Computed values

[r²SCAN] CaZnO2 [Pnma] (remark: doubtful): reciprocal of the direction-averaged inverse hole effective mass = 1.336 m₀
[HSE] BeGaN3Si [Cc]: reciprocal of the direction-averaged inverse hole effective mass = 0.788 m₀
[r²SCAN] ordered Cs0.75K0.25Au [Im-3m]: reciprocal of the direction-averaged inverse hole effective mass = 0.196 m₀, enthalpy of mixing ΔH_mix from the Pm-3m end members CsAu and KAu = 19.85 meV/atom
[r²SCAN] AsIn4P3S8Se8 [C2]: reciprocal of the direction-averaged inverse hole effective mass = 0.775 m₀, enthalpy of mixing ΔH_mix from the C2 end members InPS2Se2 and InAsS2Se2 = 0.433 meV/atom